## BC3Sc3, film with its surfaces parallel to the (110) planes, film thickness ~12 Å, plane indexed on the ordered lattice, Zr replacing the outermost Sc atoms
HSE06 results
calculated band gap: 0.00 eV

## Ag2P4Sr3Zn2 [P-3m1], Sb incorporated on the P sublattice (3-fold site), substituted fraction x = 1/12
PBEsol results
remark: doubtful
density of states within about 0.4 eV of the Fermi level: 0.134 states/eV per atom

## N7NbTi2Zr4 [R-3m], Sc incorporated on the Zr sublattice (site 2 of 2), dopant: Sc, 25%
r2SCAN results
density of states within about 0.4 eV of the Fermi level: 0.351 states/eV per atom

## Br2Cl2HfI2Zr [C2]
rev-vdW-DF2 results
formation energy: -1.58 eV/atom

## Ge3Sb2Se2Te4 [Cm], neutral Se antisite on the Sb site (site 2 of 2), calculated in a cell of 33 atoms
r²SCAN+rVV10 results
calculated gap between filled and empty levels: 0.000 eV

## rhombohedral Bi2Te3, Se incorporated on the Te sublattice (6-fold site), substituted fraction x = 1/21
PET-MAD-S 1.6 (machine-learned potential) results
remark: doubtful: it includes the strain energy of another functional's geometry
substitution energy: -0.25 eV

## AlO3Sn [P-31m]
MACE-MPA-0+D3(BJ) (machine-learned potential) results
elastic constant C11: 208.7 GPa
elastic constant C12: 87.38 GPa
elastic constant C13: 53.33 GPa
elastic constant C33: 135.3 GPa
elastic constant C44: -5.08 GPa

## AuInPd4 [C2/m], (010) face, film thickness 3.9 Å
HSE06 results
work function: 4.73 eV